Compound & Symmetry & Case & Functional & Remark & Result \\
\hline
Al$_2$NP & Pmn2$_1$, orthorhombic & +3% biaxial strain parallel to (001) & r2SCAN meta-GGA & - & largest Al–ligand distance in the first coordination shell 2.063 Å; lattice strain Δd/d$_0$ of the (001) planes -1.703 % \\
Al$_4$N$_3$P & Pm, monoclinic & +3% biaxial strain parallel to (001) & HISS & - & average volume per atom 13 Å³/atom \\
LuGeS & P4/nmm, tetragonal & - & r2SCAN meta-GGA & - & c-axis resistivity–mean free path product 132.4 10⁻¹⁶ Ω m² \\
CsMg$_4$As$_3$ & P4/mmm, tetragonal & - & MACE-MPA-0 (machine-learned potential) & - & lowest optical phonon frequency at Γ (imaginary shown as negative) 28.77 cm^-1 \\
LaAs2O4I & P4/mmm & - & SevenNet-0 (machine-learned potential) & without LO-TO splitting & ω$_{max}$(Γ) 525 cm^-1 \\
HfZrMoRh & P4mm & at 9 GPa & DFT-LDA & - & average volume per atom 16 Å³/atom \\
MgPdGa & P-6m2, hexagonal & - & HSE12 & without LO-TO splitting & ω$_{max}$(Γ) 240 cm^-1 \\
BaSrAgBi & F-43m & +3% biaxial strain in the (111) plane & DFT (PBEsol) & - & E$_{strained}$ − E$_{unstrained}$ 11.14 meV per atom; mean in-plane stress σ$_∥$ (positive = tensile) 1.723 GPa \\